First-principles data

formula	symmetry	method	remark	result
orthorhombic SrCu4Si	Cmmm	r2SCAN meta-GGA	-	ratio of the second-largest to the largest principal plasma energy 0.94; solar-weighted absorptance of a planar surface 32 %; light transmittance τv of a layer of thickness 10 nm under daylight illumination 41 %; −Re(ε)/Im(ε) at a wavelength of 633 nm 0.74; 633 nm reflectivity 64 %; polarization contrast in reflectance at 633 nm 13 points
CaBi2	C2/m	r²SCAN+rVV10	-	ratio of the second-largest to the largest principal plasma energy 0.60; solar-weighted absorptance of a planar surface 42 %; light transmittance τv of a layer of thickness 200 nm under daylight illumination 0.00 %; −Re(ε)/Im(ε) at a wavelength of 555 nm 0.00; 555 nm reflectivity 54 %; polarization contrast in reflectance at 555 nm 22 points
tetragonal BaLa2O2	I4/mmm	r2SCAN meta-GGA	-	ratio of the second-largest to the largest principal plasma energy 1; solar-weighted absorptance of a planar surface 64 %; light transmittance τv of a layer of thickness 200 nm under daylight illumination 0.00 %; −Re(ε)/Im(ε) at a wavelength of 555 nm 0.02; 555 nm reflectivity 29 %; polarization contrast in reflectance at 555 nm 3 points
MnAl3	I4/mmm	r2SCAN meta-GGA	-	ratio of the second-largest to the largest principal plasma energy 1; solar-weighted absorptance of a planar surface 39 %; light transmittance τv of a layer of thickness 10 nm under daylight illumination 12 %; −Re(ε)/Im(ε) at a wavelength of 250 nm 0.66; 250 nm reflectivity 61 %; polarization contrast in reflectance at 250 nm 2 points
Heusler Co2NbAl	Fm-3m	r2SCAN meta-GGA	-	ratio of the second-largest to the largest principal plasma energy 1; solar-weighted absorptance of a planar surface 49 %; light transmittance τv of a layer of thickness 10 nm under daylight illumination 13 %; −Re(ε)/Im(ε) at a wavelength of 532 nm 0.00; 532 nm reflectivity 59 %; polarization contrast in reflectance at 532 nm 0 points
orthorhombic Y4C5	Pbam	r2SCAN meta-GGA	-	ratio of the second-largest to the largest principal plasma energy 0.88; solar-weighted absorptance of a planar surface 60 %; light transmittance τv of a layer of thickness 10 nm under daylight illumination 52 %; −Re(ε)/Im(ε) at a wavelength of 633 nm 0.00; 633 nm reflectivity 32 %; polarization contrast in reflectance at 633 nm 4 points
orthorhombic Ag2CdIn	Pmm2	r2SCAN meta-GGA	-	ratio of the second-largest to the largest principal plasma energy 0.98; solar-weighted absorptance of a planar surface 22 %; light transmittance τv of a layer of thickness 10 nm under daylight illumination 20 %; −Re(ε)/Im(ε) at a wavelength of 633 nm 0.96; 633 nm reflectivity 76 %; polarization contrast in reflectance at 633 nm 9 points
hexagonal TiMnSn4	P6222	r2SCAN meta-GGA	-	ratio of the second-largest to the largest principal plasma energy 1; solar-weighted absorptance of a planar surface 37 %; light transmittance τv of a layer of thickness 200 nm under daylight illumination 0.00 %; −Re(ε)/Im(ε) at a wavelength of 555 nm 0.07; 555 nm reflectivity 55 %; polarization contrast in reflectance at 555 nm 4 points
hexagonal titanium monosulfide	P-6m2	r²SCAN+rVV10	only rough, in a semimetal	ratio of the second-largest to the largest principal plasma energy 0.91
monoclinic TiVS3	P21/m	r2SCAN meta-GGA	only rough, in a semimetal	ratio of the second-largest to the largest principal plasma energy 0.61
monoclinic Ca3Pt4Zn7	C2/m	r2SCAN meta-GGA	-	ratio of the second-largest to the largest principal plasma energy 0.72; solar-weighted absorptance of a planar surface 31 %; light transmittance τv of a layer of thickness 10 nm under daylight illumination 32 %; −Re(ε)/Im(ε) at a wavelength of 633 nm 0.97; 633 nm reflectivity 72 %; polarization contrast in reflectance at 633 nm 4 points
Ni2Zn2Ge	P-3m1	r2SCAN meta-GGA	-	ratio of the second-largest to the largest principal plasma energy 1; solar-weighted absorptance of a planar surface 40 %; light transmittance τv of a layer of thickness 200 nm under daylight illumination 0.00 %; −Re(ε)/Im(ε) at a wavelength of 555 nm 0.13; 555 nm reflectivity 50 %; polarization contrast in reflectance at 555 nm 0 points